HSE06 hybrid DFT gives MgZn2Cl6 [C2/m, monoclinic] (remark: doubtful) a mh* (harmonic average over directions) of 1.414 m₀.
OFR2 predicts that Mg3Zn4Si2 [P-62m] has an electronic DOS in a window of about ±0.2 eV centered on the Fermi energy of 0.357 states/eV per atom.
SevenNet-l3i5 (machine-learned potential) gives ZrRhGa [Pnma, orthorhombic] a Voigt–Reuss–Hill shear modulus of 22.96 GPa, a VRH-averaged elastic modulus E of 65.08 GPa, an E − E(P-62m) of 18.17 meV atom⁻¹, a Voigt-Reuss-Hill Poisson ratio ν_VRH of 0.417, a vL (polycrystal) of 4.399 km s⁻¹ and an aggregate shear-wave velocity VS of 1.657 km s⁻¹.
revPBE0 gives C3H5AuClN [P21/m] a theoretical energy gap of 5.64 eV.
DFT (PBEsol) gives Sr2CoGe [R3m, rhombohedral] (on the lattice of Sr2IrGe) (remark: doubtful: differences from other cells or methods may come from unequal k-meshes, smearings or other settings) a Voigt–Reuss–Hill shear modulus of 10.79 GPa, a VRH-averaged elastic modulus E of 27.06 GPa, a single-crystal elastic constant C11 of 58.74 GPa, a single-crystal elastic constant C12 of 16.44 GPa, a single-crystal elastic constant C13 of 3.14 GPa and a single-crystal elastic constant C33 of 23.55 GPa.
DFT (PBEsol) gives anticotunnite Mg2Ge (-1.6% biaxial strain in the (001) plane) a mean atomic volume of 19.4 Å³ per atom.
DD-r2SCANH predicts that SrZrTeO6 [P312, trigonal] has an onset energy of strong light absorption (abs. coeff. 10/μm) of 7.043 eV, a reflectance R at λ = 589 nm of 7.441 %, a real refractive index (589 nm) of 1.750, an extinction coefficient at 589 nm of 0.000, a real refractive index (193 nm) of 2.050 and an extinction coefficient at 193 nm of 0.009.
vdW-DF-cx predicts that ScZr2Cu3Al3 [Amm2] has a theoretical energy gap of 0.00 eV.
HSE06 hybrid DFT gives scheelite SrWO4 [I41/a] (+1.5% uniaxial strain along [110]) a theoretical direct gap Eg,dir of 6.054 eV, a strain energy per atom of 0.870 meV atom⁻¹ and a uniaxial stress (tension positive) of 1.339 GPa.
HSE06 hybrid DFT gives CdZnGeSe4 [I-4, tetragonal] (-1.5% biaxial strain in the (001) plane) a unit-cell parameter a of 5.462 Å, a c-axis lattice parameter of 12.02 Å, a density ρ of 5.245 g/cm3, an average nearest-neighbor distance of 2.425 Å, a shortest Ge nearest-neighbour distance of 2.369 Å and a longest center-to-vertex distance in the Ge coordination polyhedron of 2.369 Å.
MACE-MPA-0 (machine-learned potential) gives Ta2SnO6 [C2/m, monoclinic] (-0.8% biaxial strain in the (001) plane) a strain energy per atom of 1.245 meV atom⁻¹ and a mean in-plane stress (negative in compression) of -1.671 GPa.
HSEsol gives SrCo4P3 [P4/mmm, tetragonal] (on the lattice of SrRh4P3) an electronic DOS in a window of about ±0.2 eV centered on the Fermi energy of 0.286 states/eV per atom.